SevenNet-l3i5+D3(BJ) (machine-learned potential) run on orthorhombic CuNiSbS3 in P212121, biaxially strained by -1% in the (001) plane (remark: doubtful: it relaxed to a cell whose proportions differ from the given one's by over 8%) finished: volume = 17.5 Å3/atom
PBEsol+D3(BJ) run on tetragonal lithium gallium selenide in P-4m2 finished: second-order elastic constant C33 = 60.39 GPa, second-order elastic constant C44 = 14.10 GPa, Hill-averaged Poisson ratio = 0.343, isotropic aggregate V_P = 3.901 km s⁻¹, isotropic aggregate V_S = 1.909 km s⁻¹, Debye temperature (elastic) = 228.3 K
r2SCAN run on rhombohedral cesium hexafluoroiodate(V) in R-3m (remark: doubtful) finished: m_e* = 2.21 mₑ
PBEsol run on tetragonal Cu2CrGeSe4 in I-42m, biaxially strained by -3% in the (001) plane finished: a-axis lattice constant = 5.480 angstrom, c-axis lattice parameter = 11.39 angstrom, ρ = 5.511 g/cm³, average nearest-neighbor distance = 2.387 angstrom, shortest Se–neighbor distance in the first coordination shell = 2.368 angstrom, longest Se bond length in the first coordination shell = 2.480 angstrom
PET-OMat-S (machine-learned potential) run on rhombohedral In5Ga2PSb6 in R3m finished: wavenumber of the lowest-lying optical phonon at the Brillouin zone centre (negative if imaginary) = 19.96 cm^-1
SevenNet-0 (machine-learned potential) run on tetragonal Ca2TlGaN2 in P4mm finished: volume = 17.8 Å3/atom
r2SCAN run on monoclinic Ca2Ag2AlSn3 in Cm, at 0.5 GPa finished: compression modulus = 58 GPa
PBEsol run on SrTa2V2O11 in Cm finished: E_form = -2.81 eV per atom
vdW-DF3-opt1 run on tetragonal InGe2 in I4/mmm finished: volume = 21.6 Å3/atom
PET-OMat-S (machine-learned potential) run on tetragonal LiLuO2 in I41/amd, biaxially strained by +0.75% in the (110) plane finished: strain energy = 0.871 meV per atom, average in-plane stress (σ_xx + σ_yy)/2 (tensile > 0) = 1.576 GPa
r²SCAN+SOC run on orthorhombic Ba3C in Cmme (remark: doubtful: it includes the strain energy of another functional's geometry) finished: E_form = 0.47 eV per atom
PET-OMat-S (machine-learned potential) run on monoclinic Pt3AgNi4 in P2/m (remark: without LO-TO splitting) finished: top zone-centre optical mode = 267 cm^-1
PBEsol run on tetragonal NiAgGa4 in P4/mmm finished: volume = 16.6 Å3/atom
r2SCAN run on monoclinic Ti6Si2BC in C2/m, biaxially strained by -1% in the (001) plane finished: longest Si bond length in the first coordination shell = 3.313 angstrom, (001) out-of-plane strain = 0.555 %
r2SCAN run on Y3Ga5O12 in Ia-3d finished: wavenumber of the lowest-lying optical phonon at the Brillouin zone centre (negative if imaginary) = 105.0 cm^-1
BEEF-vdW run on orthorhombic In3Ga3AsSb5 in Pmm2 (remark: doubtful) finished: 193 nm refractive index = 0.651